Co4NiPd3Si4 (I-42m), on the lattice of Pt4NiPd3Si4 by DFT (r2SCAN) (remark: doubtful; without LO-TO splitting) => highest zone-center phonon frequency 412 cm⁻¹
Si5CGe4 (R3m), -3% strain along [0001], no Poisson relaxation by SevenNet-l3i5 (machine-learned potential) (remark: without LO-TO splitting) => highest zone-center phonon frequency 710 cm⁻¹
lead tetrachloride (I-42m) by rVV10 (remark: without LO-TO splitting) => highest zone-center phonon frequency 304 cm⁻¹
HgZnPd2Pt8 (I4/mmm), in the unit cell of Pt8Ni2ZnHg by MACE-MPA-0 (machine-learned potential) (remark: without LO-TO splitting) => highest zone-center phonon frequency 213 cm⁻¹